DFT results

We ran transition-state theory on HSE06-D3(BJ)//r2SCAN+rVV10 with a ωB97M-V cluster correction on the etch step (*Si)(*SiH)2SiH + MeOH(g) → (*Si)(*SiH)2Si(OCH3) + H2(g) (MeOH replacing H) on H/Si(110) at a coverage of one H on every top-layer Si atom (simulation cell of 1.25 nm²) (remark: r2SCAN+rVV10 missed its lab check on barriers) and found that its log10 of the elementary-step rate per free surface site in s⁻¹ from the gas at p = 1 Torr and T = 25 °C is -22.0, its log10 of the elementary-step rate per free surface site in s⁻¹ from the gas at p = 1 Torr and T = 250 °C is -11.7, its log10 of the elementary-step rate per free surface site in s⁻¹ from the gas at p = 1 Torr and T = 600 °C is -6.1, its common logarithm of the rate coefficient in s⁻¹ for crossing the barrier from the adsorbed state at 25 °C is -15.1 and its common logarithm of the rate coefficient in s⁻¹ for crossing the barrier from the adsorbed state at 250 °C is -3.8.